Calculated properties

When AlTi₂Sc (Cmcm) is calculated with r2SCAN, the average volume of scandium atoms by Bader partitioning is 13.5 Å^3, the average volume of titanium atoms by Bader partitioning is 16.7 Å^3 and the average volume of aluminum atoms by Bader partitioning is 29.3 Å^3.

We ran r2SCAN on RbK2AmV2O8 (P-3m1) and found that its abs(m_spin) on Am (SOC) is 5.14 Bohr magnetons and its net spin moment μS from a spin-orbit calculation is 5.82 μB per formula unit.

When Pb₄AgO₄Cl (P4/n) is calculated with r2SCAN+rVV10, the bulk elastic modulus is 24 GPa.

We ran r2SCAN on TaLaN₃ (P2₁/c) and found that its cohesive energy with SOC is 6.52 eV/atom.

When Zn₂AgBa₃ (P4/mmm) is calculated with r2SCAN, the electric field gradient Vzz at Ag is -2.47 ×10²¹ V/m², the asymmetry parameter of the electric field gradient at Ag is 0.00, the electric field gradient Vzz at Zn is 0.22 ×10²¹ V/m², the asymmetry parameter of the electric field gradient at Zn is 0.00, the Zn quadrupolar coupling constant CQ (absolute value) is 0.647 MHz and the highest-frequency Zn NQR line is 0.194 MHz.

We ran r2SCAN+rVV10 on La4SiSb2 (I-42d) and found that its bulk elastic modulus is 51 GPa.

When Cs3SiF7 (P4/mbm) is calculated with r2SCAN, the r2SCAN band gap before spin-orbit correction is 6.76 eV.

We ran r2SCAN+U on Mo₂CoSb₂O₁₀ (C2/c) and found that its total magnetic moment per atom is 0.2 μB/atom.